Simulation summary

formula & case & functional & remark & result \\
\hline
Si$_{0.5}$Ge$_{0.5}$(100) with OH on the Si end and H on the Ge end of every dimer, alternating sides along the dimer row & reaction O-H* + ZnEt2 → O-ZnEt* + C2H6 (first ligand exchange), periodic surface cell, 1.22 nm² & r2SCAN+rVV10 & one random arrangement of the alloy & d(H–C) at the TS (bond formed) 1.42 Å; d(Zn–O) at the TS (bond formed) 2.18 Å; TS bond length of the O–H bond that is cleaved 1.23 Å; TS bond length of the Zn–C bond that is cleaved 2.09 Å; lower bound on the TS imaginary frequency 1238 cm^-1 \\
gaseous As2 & name: diarsenic & G0W0@ωB97X-D3(BJ)//ωB97X-D3(BJ) & not checked against measurements & negative of the energy of occupied level 4 relative to vacuum, counted from the highest, degenerate levels grouped 20.7 eV \\
nitrogen vacancy with an added fluorine atom near the interface of Al$_2$O$_3$ deposited on Al$_{0.25}$Ga$_{0.75}$N(0001) & depth 1.5 Å in the Al$_{0.25}$Ga$_{0.75}$N, Ga-polar (0001) face against Al$_2$O$_3$, interface 1 & HISS & one site in one model; the same calculation in HSE06 missed its lab check & energy of the +2/0 transition level relative to the valence-band edge of Al$_{0.25}$Ga$_{0.75}$N 2.97 eV \\
hydroxylated wurtzite ZnO(10-10), with 3.0 terminal OH, 3.0 bridging OH and 3.0 H2O per nm² & reaction O-H* + MoO2Cl2 → O-MoO2Cl* + HCl (first ligand exchange), slab area 1.34 nm² per cell & r2SCAN+rVV10 & not checked against measurements; other bonds change too & energy of reaction ΔE$_r$ (reactants and products both separated) -0.51 eV; energy of reaction with all products still adsorbed, relative to the isolated reactants -0.78 eV; energy change on desorption of the product molecule (adsorbed → gas) 0.27 eV \\
α-quartz silica & complex of substitutional hafnium on the silicon site and a fluorine interstitial, net magnetization 1 μB (q = 0), 0 μB (q = -1), metastable geometry for q = -1 & DD-r2SCAN + one-dimensional multiphonon theory with HSE06 coupling & from an extrapolated curve; other routes probably dominate; such values missed their lab check badly, and real capture can be far faster & σ$_p$ (direct multiphonon, 300 K, q = -1) 8e-18 cm² \\
rearranged bare C54-TiSi$_2$(001) carrying 11.5 adsorbed Br per nm² & reaction Br(g) → Br(surface), 1.57 nm^2 surface supercell & r2SCAN+rVV10 & not checked against measurements; a rebuilt layer, which a real surface needn't reach & mean ΔE$_{rxn}$ from zero up to this coverage -3.01 eV \\
Ir(111)-(2×2)-O (θ = 1/4, fcc sites) & S atom (in OS; bonded to O, and to O and Ir of the surface) of reacted SOCl2 (split into ClOS (on Ir and O) and Cl (on Ir)), adsorbed at a surface density of 0.98 × 10¹⁴ per cm² & r2SCAN+rVV10 & other products may be lower & bond distance R(S–O) 1.43 Å; d(S–O_surf) 1.50 Å; d(S–Ir_surf) 2.18 Å; height above the topmost non-hydrogen atom of the adsorbate-free surface 0.9 Å \\
the aqueous cleavage of the Si-O bond of SiF3-OSiH3 (a cluster model of SiO2) by H3PO4 & 6 further explicit waters, etchant at 1 mol/L, associative path & LC-ωPBE-D3(BJ)/SMD//B3LYP-D4 & this method missed its lab check & free energy of the pre-reaction complex with respect to the isolated reactants at 25 °C 40.2 kJ/mol; Gibbs energy of activation Δ‡G for TS1 measured from the isolated reactants (formation of the Si-O bond, 25 °C) 46.9 kJ/mol; free energy of intermediate 1 (adduct) at 25 °C with respect to the separated reactants 9.3 kJ/mol; free energy of the second transition state (formation of the Si–O bond) relative to the isolated reactants at 25 °C 26.9 kJ/mol; free energy of intermediate 2 (an adduct) with respect to the isolated reactants at 25 °C -2.0 kJ/mol; G$_{rel}$ of the 3rd TS (3 H transfers, T = 25 °C, separated reactants as reference) 15.1 kJ/mol \\
I2* → 2 I* on Ni/Si-terminated NiSi(111) with 13.0 O atoms per nm² preadsorbed & cell cross-section 1.16 nm^2 & r2SCAN+rVV10//rev-vdW-DF2 & the same calculation in rev-vdW-DF2 missed its lab check on clean surfaces' barriers; the layer has a lower arrangement that the search missed; the surface itself rearranges; counts from the reactant's rearranged layer; the top may be too high, as its layer is in a higher form than the reactant's; may include a further rebuilding of the surface; any barrier to entering the layer is left out; only an estimate, as no saddle converged; the top lies below the separated reactants or products & transition-state energy relative to the gas-phase reactant -1.01 eV \\
cubic boron nitride & complex of substitutional magnesium on the boron site and substitutional silicon on the boron site, most stable geometry for each charge state & DD-r2SCAN & not checked against measurements & lowest eigenvalue of the elastic dipole tensor in charge state 0 (positive for lattice expansion) 38.4 eV; median of the three elastic dipole tensor eigenvalues for the defect with charge 0 (positive when the crystal tends to expand) 42.7 eV; maximum eigenvalue of the elastic dipole tensor P$_{ij}$ for q = 0 (positive = expansive) 45.3 eV \\
formation of SiH(CH$_3$)$_2$(N(CH$_3$)$_2$) and SiH$_3$CH$_3$ from SiH(CH$_3$)$_3$ and SiH$_3$N(CH$_3$)$_2$ by gas-phase ligand exchange & - & ωB97M-V//ωB97X-D3(BJ) & not checked against measurements & activation enthalpy at 298 K relative to the separated reactants on the singlet surface 182.7 kJ/mol \\
isolated Co atom dissolved in low-density a-SiO$_2$ & averaged over cells with only the lowest-energy site of each counted & r2SCAN meta-GGA & not checked against measurements; the glass is a bond-switching model & (2+/+) double donor level above the valence band 1.61 eV; (+/0) donor level above the valence band 4.00 eV; (0/-) acceptor level above the valence band 5.03 eV \\